- antiparallel bilayer of WS2 on MoS2 midway between AbA BaB and AbA CbC stacking, stacking sequence read from the bottom up, capital letters denote anions, lattice-matched by strain: HSE06-D3(BJ) on r2SCAN+rVV10 geometries (remark: not checked against measurements; sensitive to the layer spacing, which this method didn't relax) energy relative to AbA BaB stacking 31.30 meV per unit cell
- two-layer vdW heterostructure stacked AbA CbC with MoSe2 beneath WSSe (Se-W-S from the bottom), stacking sequence read from the bottom up, capital letters denote anions, lattice-matched by strain: r2SCAN+rVV10 (remark: not checked against measurements) energy relative to AbA BaB stacking 23.17 meV per unit cell, interlayer spacing between the facing atomic planes 3.394 Å, electrostatic potential step (vacuum above minus below) -667.4 mV, interlayer shear mode of rigid layers 10.6 cm-1, interlayer breathing mode of rigid layers 25.5 cm-1, electron transfer from the lower layer to the upper -1.09 ×10¹² cm⁻²